Na3Cu4Se4 (space group C2/m) by r2SCAN+rVV10, from the optical spectrum => free-carrier plasma frequency ωp 2.32 eV
Li4CdSb2 (space group Pmn21) by r2SCAN+rVV10 => density 4.47 g/cm^3, crystal binding energy relative to isolated atoms 2.53 eV per atom
BaYNi₄P₄ (space group P4/mmm, No. 123) by r²SCAN => magnetic moment per atom 0.00 μB/atom
In₃AsSe₃ (space group P6₃mc, No. 186) by r2SCAN+rVV10 => effective hole mass mh* along the direction of largest mass 2.78 m0, splitting between the top two valence bands at the VBM 0.26 eV, closest approach in energy of the next band to the lowest conduction band in the vicinity of the CBM 0.56 eV, minimum VB1–VB2 splitting over states near the VBM 0.14 eV